Calculated properties

Calculations on MoGeSi(110) in I4mm, No. 107 (d$_{slab}$ = 7.0 Å) with DFT (PBEsol) (remark: doubtful: it includes the strain energy of another functional's geometry) yield a surface energy σ of 2.20 J/m^2.

Calculations on Cu$_2$Al$_3$(101) in I4/mmm, No. 139 (d$_{slab}$ = 5.4 Å) with EAM (force field) yield a surface energy σ of 1.37 J/m^2.

Calculations on the (010) surface of AgCuS2 in P21/c (4.7 Å film) with PET-OMat-S (machine-learned potential) yield a surface energy σ of 0.33 J/m^2.

With r2SCAN meta-GGA, we obtain for the (100) surface of In2BP2As in I-4m2 (7.6 Å film) (remark: doubtful: it includes the strain energy of another functional's geometry) a surface energy σ of 0.45 J/m^2.

Calculations on the (010) surface of HfPdSi in Pnma (7.7 Å film) with DFT (PBEsol) yield a surface energy σ of 2.55 J/m^2.

Calculations on BaLiTeF(100) in P4/nmm, No. 129 (d$_{slab}$ = 6.7 Å) with DFT (PBEsol) yield a surface energy σ of 0.62 J/m^2.

Calculations on Ni$_2$GaBi(100) in Pmn2$_1$, No. 31 (d$_{slab}$ = 4.0 Å) with DFT (PBE) yield a surface energy σ of 0.99 J/m^2.

With DFT (PBE), we obtain for the (110) surface of Li2AgSn in F-43m (9.3 Å film) a surface energy σ of 0.68 J/m^2.

Calculations on AgInSn(11$\bar{2}$0) in P3m1, No. 156 (d$_{slab}$ = 8.7 Å) with r2SCAN meta-GGA yield a surface energy σ of 0.43 J/m^2.

With r2SCAN meta-GGA, we obtain for Si$_2$CGe(11$\bar{2}$0) in P3m1, No. 156 (d$_{slab}$ = 8.7 Å) a surface energy σ of 0.37 J/m^2.

With DFT (PBEsol), we obtain for the (11-20) surface of NiAs-type CrTe in P63/mmc (6.2 Å film) (remark: doubtful: it includes the strain energy of another functional's geometry) a surface energy σ of 0.72 J/m^2.

Calculations on the (11-20) surface of CuPt-ordered Ga2PAs in R3m (6.0 Å film) with r2SCAN meta-GGA yield a surface energy σ of 0.84 J/m^2.